Computed values

At the PBEsol ΔSCF on r²SCAN+rVV10 geometries level, a surface Hf atom (bonded to 3 O and 3 F, and to N of the adsorbate; 2.6 Å below the adsorbate-free surface's top heavy atom) beside intact adsorbed HfCp(NMe2)3 on F-terminated amorphous HfO2 (6.7 F nm⁻²) (adsorbed at an areal density of 0.84/nm²) (remark: its lab check passed, but had no case like this; one small patch, and a learned potential made the glass; the surface is metastable, as it has a lower form; less sure for a transition metal in a compound) shows a ΔBE(Hf 4f7/2) vs. the substrate peak of 0.60 eV.